Compound; Space group; Case; Theory; Result
ordered Hf₀.₈Zr₀.₂C(0 0 1); I4/m; 9.2 Å film; DFT-r2SCAN; near-Fermi-level density of states (DOS, window half-width ≈ 0.2 eV) 0.137 states/eV per atom
Fe2Pt4Ni3; C2/m; -; DFT-r2SCAN; "near-Fermi-level density of states (DOS, window half-width ≈ 0.2 eV) 0.761 states/eV per atom; near-E_F spin polarization -63.69 %; largest local magnetic moment (spin contribution) 3.377 Bohr magnetons"
PtIrTiMg(1 0 0); I-4m2; 4.1 Å film; rMS-RPBEl; near-Fermi-level density of states (DOS, window half-width ≈ 0.2 eV) 0.626 states/eV per atom
Ru₂WSi; -; film, in (110) orientation,, about 8 Å thick (on the ordered crystal's own axes); HISS; near-Fermi-level density of states (DOS, window half-width ≈ 0.2 eV) 0.331 states/eV per atom
Ru₅ZrSc₄; P4/mmm; -; DFT-PBEsol; "near-Fermi-level density of states (DOS, window half-width ≈ 0.2 eV) 0.781 states/eV per atom; Voigt–Reuss–Hill shear modulus 66.89 GPa; VRH-averaged elastic modulus E 176.7 GPa; elastic constant C11 289.2 GPa; elastic constant C12 105.0 GPa; elastic constant C13 100.6 GPa"
Ni₄Pd₄Pt(1 0 0); I4/mmm; 8.0 Å film; DFT-HSE06; "near-Fermi-level density of states (DOS, window half-width ≈ 0.2 eV) 0.272 states/eV per atom; near-E_F spin polarization -23.80 %; largest local magnetic moment (spin contribution) 1.428 Bohr magnetons"
Ti₄C₃O(11-20); R-3m; 4.6 Å film; MS0; near-Fermi-level density of states (DOS, window half-width ≈ 0.2 eV) 0.302 states/eV per atom
Pd4AuSn; C2/m; (110) surface, 14.2 Å film; DFT-r2SCAN; near-Fermi-level density of states (DOS, window half-width ≈ 0.2 eV) 0.419 states/eV per atom